Within r2SCAN, LuScO3 in P63cm (at 300 K) is found to have a lattice thermal conductivity κ$_L$ of an individual 100 nm crystallite along the a axis of 5.9 W/(m K), a single-grain lattice thermal conductivity κ$_l$ (b axis, 100 nm grain) of 5.9 W/(m K) and a lattice thermal conductivity κ$_L$ of an individual 100 nm crystallite along the c axis of 4.2 W/(m K).

Within r2SCAN, Ag1 Ge1 O6 Te1 in C2/c (temp. 300 K) is found to have a cubic force at classical thermal amplitudes (% of harmonic) of 13, a four-phonon percentage of the total scattering rate of heat-carrying phonons of 8 and a coherences' conductivity κ$_C$ as a percentage of total lattice thermal conductivity of 3.

P-type carriers in Bi1 La1 S3 in P2$_1$/m was studied in HSE06 + spin-orbit coupling, where its thermopower at 600 K for a doping level of 1e+18 cm⁻³ equals 652 μV/K, its thermopower at 600 K for a doping level of 1e+19 cm⁻³ equals 454 μV/K, its thermopower at 600 K for a doping level of 1e+20 cm⁻³ equals 258 μV/K and its thermopower at 600 K for a doping level of 1e+21 cm⁻³ equals 73 μV/K.

Bi4 Hf2 Ni4 Zr1 in I$\bar{4}$2m (temp. 300 K) was studied in r2SCAN, where its cutoff frequency for 50% of the phonon heat transport in 100 nm grains equals 54 1/cm and its cutoff frequency for 90% of the phonon heat transport in 100 nm grains equals 120 1/cm.

Within r²SCAN+rVV10, Ba2 Mg1 P2 in Ibam (temp. 600 K) is found to have a cutoff frequency for 50% of the phonon heat transport in 100 nm grains of 45 1/cm and a cutoff frequency for 90% of the phonon heat transport in 100 nm grains of 181 1/cm.

Br6 K4 Mn1 in R$\bar{3}$c was studied in r²SCAN+U+rVV10, where its average phonon frequency of the K atoms equals 106 1/cm, its average phonon frequency of the Mn atoms equals 139 1/cm and its average phonon frequency of the Br atoms equals 89 1/cm.

Within r2SCAN, B6 Hf1 Zr2 in P6/mmm is found to have an unscreened plasma energy ħω_pl of 4.6 eV, a root mean square electron velocity on the Fermi surface of 0.96 ×10⁶ m/s, a N(E$_F$) for both spins of 0.09 per eV per atom, an Eliashberg coupling constant λ of 0.13, an electron–phonon transport coupling constant λ$_{tr}$ of 0.13 and a median phonon energy weighted by α_tr²F(ω)/ω of 33 meV.

F4 Ir1 in Fdd2 (temp. 600 K) was studied in r2SCAN, where its median heat-carrier MFP equals 16 nm, its v$_{median}$ of heat-carrying phonons equals 1.9 km s⁻¹ and its median lifetime of heat-carrying phonons equals 7.6 ps.

Ag1 S1 Se1 Y1 in P2$_1$ was studied in r2SCAN (remark: signs depend on the cell's orientation), where its piezoelectric strain coefficient d$_{14}$ equals 8.3 pC/N, its piezoelectric strain coefficient d$_{16}$ equals -0.5 pC/N, its piezoelectric strain coefficient d$_{21}$ equals -1.2 pC/N, its piezoelectric strain coefficient d$_{22}$ equals -1.3 pC/N, its piezoelectric strain coefficient d$_{23}$ equals 3.0 pC/N and its piezoelectric strain coefficient d$_{25}$ equals -2.3 pC/N.

F12 K1 Li4 Pd3 in Im$\bar{3}$ was studied in r2SCAN, where its rms atomic displacement of potassium per Cartesian direction at 0 K equals 0.055 angstrom, its rms atomic displacement of lithium per Cartesian direction at 0 K equals 0.089 angstrom, its rms atomic displacement of palladium per Cartesian direction at 0 K equals 0.036 angstrom and its rms atomic displacement of fluorine per Cartesian direction at 0 K equals 0.062 angstrom.

Within r2SCAN, Cu1 K1 Na2 O2 in I4mm is found to have a refractive index n$_⊥$ for polarisation normal to c of 1.769 and a n (E ∥ c) of 1.787.

Negative charge carriers (e⁻) in Ca1 F8 Y2 in Fmm2 was studied in HSE06 + spin-orbit coupling, where its maximum PF/τ at room temperature equals 3.3 ×10¹⁰ W/(m K² s), its maximum PF/τ at 600 K equals 9.0 ×10¹⁰ W/(m K² s) and its maximum PF/τ at 900 K equals 16 ×10¹⁰ W/(m K² s).

Within r²SCAN+rVV10 and r²SCAN, Al1 Bi3 S6 in Cmc2$_1$ is found to have a position of the strongest infrared absorption band of 72 1/cm, an integrated intensity of the strongest infrared absorption band of 1435 km/mol, an infrared intensity sum of 8377 km/mol and a highest infrared-active longitudinal optical mode frequency of 480 1/cm.

Within r²SCAN+U, F1 O3 V2 in Amm2 is found to have an rms atomic displacement of vanadium per Cartesian direction at 0 K of 0.037 angstrom, an rms atomic displacement of oxygen per Cartesian direction at 0 K of 0.054 angstrom and an rms atomic displacement of fluorine per Cartesian direction at 0 K of 0.057 angstrom.

Within r²SCAN+U, brannerite-type MnV$_2$O$_6$ in C2/m is found to have an rms atomic displacement of manganese per Cartesian direction at 0 K of 0.047 angstrom, an rms atomic displacement of vanadium per Cartesian direction at 0 K of 0.038 angstrom and an rms atomic displacement of oxygen per Cartesian direction at 0 K of 0.059 angstrom.

C1 P1 Ru2 Tb1 in Cmcm was studied in r2SCAN, where its superconducting transition temperature for μ* = 0.10 without 4f moments equals 0.11 K and its superconducting transition temperature for μ* = 0.16 without 4f moments equals 0.00 K.